First-principles data

Q: What does ωB97X-D3(BJ) give for the transition structure for formation of BHBr2 and GeH3Br via gas-phase ligand exchange of BBr3 with GeH4 (on the S = 0 spin surface)?
A: The imaginary frequency ν‡ (absolute value) is 205 cm⁻¹, the r(B–Ge) for the extra bond linking the two reactants is 2.58 Å, the Mayer bond order for the additional inter-reactant B-Ge bond is 0.17 and the sum of Hirshfeld charges on the atoms of the first reactant is -0.25 e.

Q: What does DD-PBE0 + transition-state theory with r²SCAN prefactors give for a V_O filled by two H in amorphous In-Ga-O, In:Ga = 1:2 (mean of the values at the individual sites) (remark: a learned potential made the glass; not checked against measurements; only 4 of 8 sites gave a value; a larger cell would probably lower r2SCAN's barrier at some sites)?
A: The log10(Γ/s⁻¹) of the minimum-barrier 2 H(metal) → H2 transition, q = 0, T = 100 °C is -8.5, the log10(Γ/s⁻¹) of the minimum-barrier 2 H(metal) → H2 transition, q = 0, T = 250 °C is -2.2 and the log10(Γ/s⁻¹) of the minimum-barrier 2 H(metal) → H2 transition, q = 0, T = 400 °C is 1.4.

Q: What does PBEsol ΔSCF on r²SCAN+rVV10 geometries give for an F atom (bonded to 3 Co of the surface; one of 2 alike) of the adsorbed product of the step WF5* → WF4* + F* (earlier: WF6 dissociates at its bond to F) on bare Co(0001) (coverage 1.19 per nm²) (remark: not checked against measurements; the product may have lower forms)?
A: The BE(F 1s) + Φ(adsorbate-free surface) − BE(F 1s, F bonded to W in WF6 gas) is -4.43 eV.

Q: What does r²SCAN+rVV10 give for the band of the rock of CH3 bonded to Si (mixed with the antisymmetric Si-C stretch of CH3 bonded to Si; the 2nd highest in wavenumber of 3 such; 2 modes per cell) at the reacting site before the step O-SiMe3* + Sn(NMe2)4 → O-Sn(NMe2)3* + SiMe3(NMe2) (earlier: SiMe3(NMe2) binds at O-H and loses NMe2 as HNMe2) on α-cristobalite SiO2(101) with a single-silanol density of 4.9 nm⁻² (in-plane cell area of 1.6 nm²)?
A: The relative weight of the specified vibration in the band is 58 %.

Q: What does HSE06-D3(BJ)//r²SCAN+rVV10 give for the etch step (*C)SiF3 + HF(g) + H2O(g) → *CH + H2O(g) + SiF4(g) (HF breaking the last Si-C back bond, with H2O as the proton's relay; once the site has reacted with 2 HF) on 4H-SiC(0001) surface with each topmost Si atom terminated by one H atom (simulation cell of 0.98 nm²) (remark: not checked against measurements; on the hexagonally stacked one of this polytype's two terraces)?
A: The co-adsorption energy of the two reactant molecules (negative if bound) is -0.71 eV.

Q: What does r²SCAN give for a periodically ordered alloy containing 1 Si_In per 8 In lattice sites in InP [#216] (neutral In7SiP8 supercell, space group F-43m, uniaxial tension along [111], all other stress components relaxed)?
A: The dilatation at 1% applied strain in tension is 0.4 %, the dilatation at 2.5% applied strain in tension is 0.9 %, the dilatation at 5% applied strain in tension is 2.1 %, the dilatation at 7.5% applied strain in tension is 3.4 %, the dilatation at 10% applied strain in tension is 4.9 % and the dilatation at 12.5% applied strain in tension is 6.6 %.

Task: estimate the r²SCAN on r²SCAN+rVV10 geometries result for a surface Al atom (bonded to 9 Al, and to W of the adsorbate; level with the adsorbate-free surface's top heavy atom; one of 2 alike) beside the adsorbed product of the step WCl5 → WCl4* + Cl* on bare (111)-oriented aluminum surface (adsorbate coverage of 0.91 per nm²) (remark: the product may have lower forms).
Answer: ground-state Bader charge of Al 0.60 e and atoms-in-molecules (AIM) charge on Al with the core vacancy present and its charge counted -1.25 e

Task: estimate the transition-state theory with Eckart tunneling on PBE0-D3(BJ)//ωB97X-D3(BJ) result for the gas-phase abstraction Ru(cod)(CO)3 + O → Ru(cyclo[CH2CH2CHCHCH2CHCHCH])(CO)3 + OH (cod: 1,5-cyclooctadiene) (remark: not checked against measurements; in ωB97M-V at 300 °C it's limited by collisions, so only an upper bound; overstated, as the saddle lies below the reactants; the pair may be trapped as a complex).
Answer: log10 of the high-pressure-limit rate constant (cm³ molecule⁻¹ s⁻¹) at 100 °C -9.2, log10 of the high-pressure-limit rate constant (cm³ molecule⁻¹ s⁻¹) at 200 °C -9.2, log10 of the high-pressure-limit rate constant (cm³ molecule⁻¹ s⁻¹) at 300 °C -9.2 and log10 of the high-pressure-limit rate constant (cm³ molecule⁻¹ s⁻¹) at 400 °C -9.1